Calculated properties

Task: estimate the r2SCAN result for a (100) slab of BaRu₃C (barium ruthenium carbide) in Pm3̄m, No. 221.
Answer: work function Φ 1.95 eV

Q: What does r2SCAN+rVV10 give for the (10-12) surface of Ba2ThN2 in P-3m1?
A: The work function Φ is 2.35 eV.

Task: estimate the r2SCAN result for a (103) slab of Hf-Au compound Hf₂Au in I4/mmm, No. 139.
Answer: work function Φ 4.12 eV

Task: estimate the PBE result for the (112) surface of Ba5Si3 in I4/mcm.
Answer: work function Φ 1.94 eV

Q: What does r2SCAN+rVV10 give for the (100) surface of ThNiSn in F-43m (no spin)?
A: The work function Φ is 3.68 eV.

Task: estimate the r2SCAN+rVV10 result for the Pd₂Pt₂SeS₃(100) surface in P4̄m2, No. 115.
Answer: work function Φ 5.64 eV

Task: estimate the r2SCAN result for a (102) slab of Li-Ba-Pt compound LiBaPt in Pnma, No. 62.
Answer: work function Φ 2.45 eV

Task: estimate the r2SCAN result for a (134̄1) slab of BaNi₁₂B₆ (barium nickel boride) in R3̄m, No. 166 (spin-restricted).
Answer: work function Φ 4.37 eV

Q: What does r2SCAN+rVV10 give for the (101) surface of TiNiSi-type LaPtSn in Pnma?
A: The work function Φ is 2.88 eV.

Q: What does r2SCAN+rVV10 give for a (103) slab of BaNi₂Si₂ (barium nickel silicide) in I4/mmm, No. 139 (spin-restricted)?
A: The work function Φ is 2.89 eV.

Q: What does r2SCAN+rVV10 give for the (110) surface of Pd3Ga4Sn3 in Im-3m?
A: The work function Φ is 4.38 eV.

Task: estimate the r2SCAN result for the (100) surface of K2NiP in Cmcm.
Answer: work function Φ 1.56 eV